DFT results

## gaseous Hf(NH2)4, name: tetraamidohafnium
PBE0-D3(BJ)//ωB97X-D3(BJ) results
remark: not checked against measurements
vertical ionization potential: 8.51 eV
adiabatic IE: 8.03 eV

## acid ionization [MoO2(C2H4NO2)(C2H5NO2)(OH)](aq) ⇌ H⁺(aq) + [MoO3(C2H4NO2)(C2H5NO2)]⁻(aq), ligand, in any protonation state: glycinate
r²SCAN-D4/SMD//B3LYP-D4 with no outer waters and a literature proton hydration energy results
remark: the same calculation in ωB97M-V/SMD missed its lab check; the method's mean absolute error on like measurements is 4.0 log units
pK_a at 25 °C: 6.4

## non-crystalline In–Ga–Zn oxide with [In]:[Ga]:[Zn] = 1:1:4, Ga atom (with a share of the trapped electrons; neighbours O at 2.01, 2.03 and 2.05 Å; nearest metal Zn at 2.62 Å; 1.45 Å from the defect) at an O vacancy (charge 0; the missing O was bonded to 1 In, 1 Ga and 1 Zn; nearest metals Ga at 1.4 Å, Zn at 1.5 Å, In at 2.8 Å, Ga at 3.3 Å and Zn at 3.5 Å)
HSE06 on r²SCAN geometries results
remark: such values missed their lab check; a learned potential made the glass
⁷¹Ga quadrupole coupling C_Q (eQV_zz/h): -21.7 MHz
asymmetry ηQ of the quadrupole coupling tensor: 0.35

## CH3C(CH)CH3* → CH3C(C)CH3* + H* on Mo(110)
rev-vdW-DF2 results
remark: this method missed its lab check
activation energy from the adsorbed reactant: 0.43 eV

## HfO2 (Pca2₁), clamped to the polar phase's (101) plane at -2% biaxial strain, in its own lowest orientation
r²SCAN+rVV10 results
remark: not checked against measurements
min(apc, bpc, cpc): 4.918 angstrom
intermediate edge length of the pseudocubic cell: 5.036 angstrom
longest pseudocubic lattice constant: 5.229 angstrom

## CH3CNC adsorbate on Rh(111)
optB88-vdW//rev-vdW-DF2 results
remark: the same calculation in rev-vdW-DF2 missed its lab check
ΔEf (vs. CH4(g), NH3(g), H2(g)): 3.75 eV

## clean Cu(111) surface, reaction Ru(EtCp)2 → Ru(EtCp)* + EtCp* (Ru(EtCp)2 = bis(ethylcyclopentadienyl)ruthenium) at a full inhibitor layer of hexanethiol (bound by HexSH → C6H13S* + ½ H2; 6.1 per nm²), 1.48 nm² cell, gas at 10 Pa
transition-state theory on r²SCAN+rVV10 results
remark: not checked against measurements; from a constrained structure, not a true saddle; the final products' energy is unknown; the inhibitors move aside, over an unknown barrier; with estimated vibrations
log10(r_net / s⁻¹) per site at 150 °C, competing reactions neglected: -132.4
log10(r_net / s⁻¹) per site at 250 °C, competing reactions neglected: -107.2
log10(r_net / s⁻¹) per site at 350 °C, competing reactions neglected: -90.1

## 3C-carborundum, B interstitial (B_i), charge +3, no free-carrier scattering, 1e20 defects/cm³
r²SCAN + T-matrix and Boltzmann transport results
remark: this method missed its lab check on dopants that give free carriers; the defect's scattering is probably a little low; may not be converged in the phonon mesh
relative decrease in lattice thermal conductivity κL at room temperature: 32 %
thermal resistivity increment ΔW (300 K): 0.94 m K/kW

## fluorosilicate glass (SiOF) with 7% F (modelled as Si36F8O68), reaction Si-F + HCl → Si-Cl + HF of one molecule with one Si-F bond, at one 1.58 Å bond picked for a low product, with the attacked Si bonded to 1 F and 3 O, and the leaving F to 1 Si, in the product
r²SCAN+rVV10 results
remark: the glass is a bond-switching model
distance from the molecule-derived Cl to the attacked Si site: 2.02 angstrom

## AlPt2 (space group No. 51), r2SCAN structure, axes b < c < a
LAK + Boltzmann transport with a constant relaxation time results
remark: the same calculation in r2SCAN missed its lab check on Hall coefficients for a constant mean free path; the mean Hall coefficient's sign depends on the scattering that is assumed
ordinary Hall effect (OHE) coefficient in a weak a-axis magnetic field at 295 K (negative for electrons): -15.3 ×10⁻¹⁰ m³/C
ordinary Hall coefficient for B ∥ b and ωcτ ≪ 1 at 295 K (RH < 0 for electrons): -15.8 ×10⁻¹⁰ m³/C
ordinary part of the weak-field Hall coefficient at 295 K for H//c (RH < 0 if electron-like): 3.58 ×10⁻¹⁰ m³/C
orientationally averaged weak-field ordinary Hall coefficient at 295 K: -9.20 ×10⁻¹⁰ m³/C

## Σ75 (7-51)[11-2] symmetric tilt grain boundary in CsCl-type RhAl
LAK + Landauer transport results
remark: the same calculation in r2SCAN missed its lab check on pure metals' clean boundaries
resistance-area product: 3.13 fΩ m²
average probability of electron reflection: 56.1 %
area-normalized Landauer conductance: 0.1792 ×10¹⁵ S/m²

## bare W(100), one impact of a neutral 8 eV He atom, incident along the normal, on a line that passes 0.70 Å from W at the top and 1.57 Å from W 1.5 Å below the top, slab at 0 K
r²SCAN molecular dynamics results
remark: one trajectory, not a mean
final kinetic energy of the remaining atoms after 114 fs: 0.12 eV
ΔPE at the last time step (114 fs): 0.23 eV
heat carried away to the surrounding material via damping during the entire 114 fs simulation: 0.01 eV

## interface between hcp Ru(0001) and bcc Mo(110), listed from the bottom up, matched at 15:14 surface cells, strained by up to 1.4%, each crystal's close-packed rows turned from the last one's by 11°
DFT-PBEsol results
remark: the same calculation in r2SCAN missed its lab check; an idealized interface
Wad (Mo on Ru): 5.27 J m⁻²

## the gas-phase dissociative electron attachment e⁻ + Mo(allyl)(CO)2 → Mo(CO)2 + allyl⁻
PBE0-D3(BJ)//ωB97X-D3(BJ) results
remark: not checked against measurements; a ground state's spin is unsure
thermochemical threshold at 0 K: 2.52 eV

## zinc blende AlN with substitutional O on 6.25% of anions, charge-compensated by cation vacancies on 2.08% of the cation sublattice, stress-free, Al47N45O3 cell
DFT-r2SCAN results
remark: not checked against measurements
E − Ewz: 51.5 meV per formula unit

## gas-phase dissociative electron attachment e⁻ + Al(allyl)3 → Al(allyl)2 + allyl⁻
ωB97M-V//ωB97X-D3(BJ) results
remark: not checked against measurements
thermochemical threshold at 0 K: 2.35 eV